Calculated properties

In experiments on Ga (Cmce), the work function is 4.1 eV. Calculations on a Ga(010) slab [Cmcm] (d_slab = 16.0 Å) with DFT-PBEsol yield a work function Φ of 4.4 eV.
With DFT-PBEsol, we obtain for the (100) facet of manganese silicide (Mn₃Si) [Pmmn] (d_slab = 6.1 Å) (remark: doubtful) a work function Φ of 4.8 eV.
With DFT-PBEsol, we obtain for the (001) facet of ruthenium zinc oxide (RuZnO₄) [P2/c] (d_slab = 10.0 Å) a work function Φ of 6.0 eV.
With DFT (r2SCAN), we obtain for the (001) facet of niobium molybdenum silicide (NbMoSi) [Pnma] (d_slab = 8.0 Å) a work function Φ of 4.5 eV.
With GAM, we obtain for a LaRhGeO(100) slab [P4/nmm] (d_slab = 4.1 Å) (remark: doubtful) a work function Φ of 3.9 eV.
Calculations on the (001) surface of Ni8Ga2Sb [C2/m] (10.9 Å film) with DFT (r2SCAN) yield a work function Φ of 4.6 eV.
With DFT (r2SCAN), we obtain for the (100) facet of Ni₃Sn intermetallic [I4/mmm] (d_slab = 5.6 Å) a work function Φ of 4.6 eV.
Calculations on the (11-20) surface of CoNi2Cu5 [R3m] (5.0 Å film) with DFT (r2SCAN) yield a work function Φ of 4.4 eV.
With HSEsol, we obtain for the (101̄0) facet of Sc₄Rh₂NiGa intermetallic [R3̄m] (d_slab = 6.5 Å) a work function Φ of 3.4 eV.
With DFT (r2SCAN), we obtain for a (001) film of MoNi2 (about 8 Å thick ({0001} on the underlying hexagonal axes), with Pt for the outermost Ni) a work function Φ of 5.3 eV.
Calculations on a (110)-cut slab of iron silicide (FeSi) (~14 Å thick, outermost Fe replaced by Mn) with DFT-PBEsol yield a work function Φ of 4.9 eV.
With rev-vdW-DF2, we obtain for the (112̄0) facet of PtCuAl intermetallic [P3̄m1] (d_slab = 8.5 Å) a work function Φ of 5.1 eV.
With DFT (LDA), we obtain for the (100) facet of LaCo₂Ga₅ intermetallic [Immm] (d_slab = 7.9 Å) a work function Φ of 4.5 eV.
With DFT-PBEsol, we obtain for the (110) facet of Nb₃Au₂ intermetallic [I4/mmm] (d_slab = 4.8 Å) a work function Φ of 4.6 eV.
With hybrid DFT (HSE06), we obtain for the (001) facet of ScPdGa intermetallic [Pnma] (d_slab = 11.2 Å) a work function Φ of 4.4 eV.
Calculations on the (110) surface of Ba4Mg5La [P4/mmm] (11.8 Å film) with DFT (r2SCAN) yield a work function Φ of 2.5 eV.
Calculations on the (100) facet of Hf₂Zr₃Rh₃ intermetallic [Immm] (d_slab = 8.5 Å) with DFT-PBEsol yield a work function Φ of 3.9 eV.
With TM, we obtain for the (110) surface of LaAgZn2 [Fm-3m] (7.2 Å film) a work function Φ of 3.4 eV.
With DFT-PBEsol, we obtain for the (110) facet of Sc₅ZrIn₄ intermetallic [P4/mmm] (d_slab = 9.3 Å) a work function Φ of 3.7 eV.
Calculations on the (110) facet of ruthenium palladium phosphide (RuPdP) [F4̄3m] (d_slab = 5.9 Å) with DFT (r2SCAN) yield a work function Φ of 4.9 eV.
With r²SCAN+SOC, we obtain for the (100) facet of Rh₂Pd intermetallic [I4/mmm] (d_slab = 8.1 Å) a work function Φ of 4.6 eV.
With DFT (r2SCAN), we obtain for a free-standing 2D crystal of SnMoS₃Se [C2/m] (1-layer) (remark: doubtful) a work function Φ of 5.8 eV.
Calculations on the (110) facet of Sc₄HfCu₅ intermetallic [P4/mmm] (d_slab = 9.0 Å) with hybrid DFT (HSE06) yield a work function Φ of 3.7 eV.
With rev-vdW-DF2, we obtain for a (101) film of Sr2Ag2In (about 9 Å thick (on the ordered crystal's own axes), with Na for the outermost Sr) a work function Φ of 3.1 eV.